Calculated properties

Crystal	Space group	Method	Result
Ni2Pt3Zn4	C2/m, monoclinic	DFT-r2SCAN	Pt–Zn nearest-neighbor distance 2.55 angstrom; Ni–Zn nearest-neighbor distance 2.57 angstrom
TaW5Mo2	Pbam	DFT-r2SCAN	W–Mo nearest-neighbor distance 2.73 angstrom; distance between nearest tungsten atoms 2.73 angstrom; Ta–Mo nearest-neighbor distance 2.76 angstrom
Ca3Pt2Ge4	C2/m, monoclinic	DFT-r2SCAN	Pt–Ge nearest-neighbor distance 2.43 angstrom; Ca–Ge nearest-neighbor distance 3.04 angstrom
Rb2KSn2Cl7	C2/m, monoclinic	r²SCAN+rVV10	Sn–Cl nearest-neighbor distance 2.56 angstrom; Rb–Cl nearest-neighbor distance 3.20 angstrom; K–Cl nearest-neighbor distance 3.33 angstrom
Tb5Sb3	P6_3/mcm, hexagonal	r²SCAN+rVV10	Tb–Sb nearest-neighbor distance 3.05 angstrom; distance between nearest terbium atoms 3.14 angstrom
BaScGa	P4/nmm, tetragonal	DFT-r2SCAN	Sc–Ga nearest-neighbor distance 2.83 angstrom; Ba–Ga nearest-neighbor distance 3.43 angstrom
C18H32N8O6PtS4	P-1, triclinic	r²SCAN+rVV10	N–H nearest-neighbor distance 1.01 angstrom; H–C nearest-neighbor distance 1.09 angstrom; C–O nearest-neighbor distance 1.23 angstrom; N–C nearest-neighbor distance 1.33 angstrom; C–S nearest-neighbor distance 1.73 angstrom; Pt–S nearest-neighbor distance 2.33 angstrom
GdNi2SiH	Cmcm, orthorhombic	DFT-r2SCAN	Ni–H nearest-neighbor distance 1.76 angstrom; Ni–Si nearest-neighbor distance 2.33 angstrom; Gd–H nearest-neighbor distance 2.58 angstrom